[DFT-HSE06] MnZnCl4, sheet: electron affinity = 3.33 eV
[DFT-PBE] In2GaSb3 (Imm2), (010) surface, 6.9 Å film: electron affinity = 4.44 eV
[DFT (LDA)] Si2CGe (P3m1), (11-20) surface, 3.4 Å film: electron affinity = 4.45 eV
[r²SCAN+D4] zinc-blende CdSe, (110) face, film thickness 11.0 Å: electron affinity = 4.39 eV [experimental value: CdSe (hexagonal, P63mc): electron affinity 4.95 eV]
[HSE06@PBE] rhombohedral GeSnSTe (R3m), (112̄0) face, film thickness 6.3 Å: electron affinity = 4.03 eV
[DFT-PBE] rhombohedral GaAlO₃ (R3̄), (112̄0) face, film thickness 9.8 Å: electron affinity = 4.68 eV
[HSE06@PBE] monoclinic SrCa₃O₄ (C2/m), (010) face, film thickness 6.9 Å: electron affinity = 1.23 eV
[DFT-HSE06] zinc-blende InSb (F-43m), (110) surface, 9.2 Å film: electron affinity = 3.55 eV [experimental value: electron affinity 4.59 eV (single crystal, (110) face, photoelectric threshold minus gap)]
[DFT-r2SCAN] In2TeSe, sheet (remark: doubtful): electron affinity = 4.07 eV
[HSE06@PBE] monoclinic In₂GaSe₃ (Cm), freestanding sheet, number of layers: 1 (remark: doubtful): electron affinity = 4.00 eV
[DFT (LDA)] ZrO₂, film with its surfaces parallel to the (010) planes, thickness of about 10 Å, with substitution of the outermost O by S: electron affinity = 5.13 eV
[DFT (LDA)] trigonal B₃AlN₄ (P3m1), (112̄0) face, film thickness 6.7 Å: electron affinity = 3.41 eV
[DFT (LDA)] rhombohedral InGaSe₂ (R3m), freestanding sheet, 3L (remark: doubtful): electron affinity = 5.04 eV
[DFT-PBEsol] diamond-cubic Ge (Fd-3m), (111) surface, 19.7 Å film, hydrogen-capped: electron affinity = 4.07 eV
[PW91] 3R-MoSSe (R3m), sheet, 1 layer (remark: doubtful): electron affinity = 4.36 eV
[DFT (LDA)] orthorhombic PbSnS₂ (Amm2), freestanding sheet, number of layers: 1 (remark: doubtful): electron affinity = 2.91 eV
[PBE+D4] SrCaSbI (P4/mmm), (110) surface, 13.2 Å film: electron affinity = 3.17 eV
[DFT-HSE06] cubic ZrPtGe (F4̄3m), (110) face, film thickness 8.7 Å: electron affinity = 3.80 eV
[rev-vdW-DF2] monoclinic Ni₂Cl₃Br (C2/m), freestanding sheet, 2L: electron affinity = 5.70 eV
[DFT-PBE] SnSiS₂Se₂, freestanding sheet (remark: doubtful): electron affinity = 5.87 eV
[HSE06@PBE] chalcopyrite AgGaS2 (I-42d), (110) surface, 6.0 Å film: electron affinity = 3.95 eV
[r²SCAN+D3(BJ)-ATM] SnS2, sheet: electron affinity = 5.14 eV
[SCAN] monoclinic Ge₂SSe (P2₁/m), freestanding sheet, 3L: electron affinity = 3.62 eV
[PBE+D3] hexagonal diamond Sn, (101̄0) face, 8.0 Å film with H-terminated surfaces: electron affinity = 3.89 eV
[DFT (LDA)] rhombohedral ZnSnSb₂ (R3m), (112̄0) face, film thickness 4.4 Å: electron affinity = 4.39 eV
[DFT-r2SCAN] GeS, neutral Ge vacancy defect (Vac_Ge) in a sheet, 32-atom simulation cell (remark: doubtful): electron affinity = 5.15 eV
[DFT-PBE] trigonal GaAlBi₂ (P3m1), (112̄0) face, film thickness 11.2 Å: electron affinity = 3.89 eV
[DFT-r2SCAN] rhombohedral In₄AlP₂As₃ (R3m), (112̄0) face, film thickness 4.2 Å: electron affinity = 3.53 eV
[DFT-PBEsol] rock-salt AgCl (Fm3̄m), (001) face, film thickness 11.2 Å: electron affinity = 4.68 eV [experimental value: AgCl (Fm-3m): electron affinity 3 eV]
[DFT-PBEsol] rhombohedral Hg₂STe (R3m), (112̄0) face, film thickness 8.8 Å: electron affinity = 4.51 eV
[DFT-PBEsol] BaAg2S2 (P-3m1), (11-20) surface, 8.8 Å film: electron affinity = 3.13 eV
[r²SCAN+D4] CuPt-ordered InGaSb₂ (R3m), (112̄0) face, film thickness 8.9 Å: electron affinity = 3.89 eV